First-principles data

Formula & Space group & System & experiment & Theory & Remark & Result \\
\hline
Co2SiO4 & Pnma & - & ordered moment = 3.87 μB (single crystal, for Co, Co1 site (4a), neutron diffraction) & hybrid DFT (HSE06) & - & max. abs. magnetic moment per Co atom (within atomic spheres) 2.63 μB \\
monoclinic CaCl$_6$Cu$_2$Rb$_2$ & #12 & - & - & r2SCAN+rVV10 shifted to the HSE06 gap & - & n$_∞$ 1.70; electronic contribution to the dielectric constant 2.90; optical constant n at 589 nm 1.73; long-wavelength birefringence 0.031; Δn at 589 nm 0.030; ν$_d$ 34 \\
Ir2MnGa & Fm-3m & - & - & DFT (r2SCAN) & - & highest spin moment in any atom-centred sphere 3.78 μB \\
rhombohedral Na$_3$VO$_4$·3H$_2$O & #146 & - & - & DFT (r2SCAN) & - & mean Na Bader volume 8.3 Å3; mean V Bader volume 7.5 Å3; mean O Bader volume 16.6 Å3; mean H Bader volume 1.6 Å3 \\
monoclinic K$_2$O$_3$Zn$_2$ & #14 & - & - & DFT (r2SCAN) & - & CBM effective mass 0.30 m_0 \\
orthorhombic BeCs$_2$S$_4$Ti & #70 & - & - & r2SCAN+rVV10 & - & d$_{NN}$(Be–S) 2.15 Å; d$_{NN}$(Ti–S) 2.24 Å; d$_{NN}$(Cs–S) 3.53 Å \\
NH4SbO2 & P21/c & - & - & r2SCAN+rVV10 & - & N 2p PDOS per atom integrated over occupied states 4.3; band center ε_2p − E$_{VBM}$ of occupied N states -7.36 eV; H 1s PDOS per atom integrated over occupied states 0.5; band center ε_1s − E$_{VBM}$ of occupied H states -7.48 eV; Sb 5s PDOS per atom integrated over occupied states 1.4; band center ε_5s − E$_{VBM}$ of occupied Sb states -5.95 eV \\
monoclinic HoRbSe$_4$Si & #11 & - & - & hybrid DFT (HSE06) & 4f levels left out & calculated band gap 2.77 eV \\
orthorhombic AuGe$_2$La$_2$Zn & #25 & - & - & DFT (r2SCAN) & - & C44 53.6 GPa; C55 44.1 GPa; C66 46.2 GPa \\
monoclinic CoO$_6$SrTe & #5 & - & - & r2SCAN+U & - & average spin moment per Co atom including induced moments 1 μB \\
orthorhombic Hg$_3$Rb$_2$Se$_4$ & #72 & - & - & r2SCAN+rVV10 & - & C11 35.1 GPa; C12 22.2 GPa; C13 15.2 GPa; C22 39.9 GPa; C23 19.4 GPa; C33 42.9 GPa \\
Ba2ZnSn3 & Pmm2 & 119Sn Mössbauer spectrum & - & DFT (r2SCAN) & - & mean IS (vs. CaSnO$_3$ or SnO$_2$) 1.97 mm/s \\
MoFeCo6 & P4/mmm & - & - & DFT (r2SCAN) & - & imaginary part of the interband dielectric function at 0.5 eV 61; imaginary part of the interband dielectric function at 0.75 eV 59; imaginary part of the interband dielectric function at 1 eV 55; imaginary part of the interband dielectric function at 1.25 eV 63; imaginary part of the interband dielectric function at 1.5 eV 58; imaginary part of the interband dielectric function at 2 eV 39 \\
hexagonal Ce$_5$Sb$_3$ & #193 & - & - & r2SCAN+rVV10 & - & DOS at E$_F$ with SOC 0.62 per eV per atom \\
orthorhombic Bi$_3$I$_4$LaO$_4$ & #38 & - & - & r2SCAN shifted to the HSE06 gap with spin–orbit coupling & - & n$_∞$ 2.60; electronic contribution to the dielectric constant 6.78; optical constant n at 589 nm 2.96; long-wavelength birefringence 0.233; Δn at 589 nm 0.382; photon energy hν at the 1 per micron onset of direct absorption 2.10 eV \\
monoclinic S$_4$TiTl$_4$ & #14 & - & - & r2SCAN+rVV10 & - & CBM effective mass 4.70 m_0 \\